First-principles data

Formula, Space group, System, Method, Median speed (heat carriers along the worst direction) [km/s], Median lifetime (heat carriers along the worst direction) [ps]
Mn2Ga2S5 (manganese gallium sulfide), P-3m1, at 300 K, r2SCAN+rVV10, 1.4, 82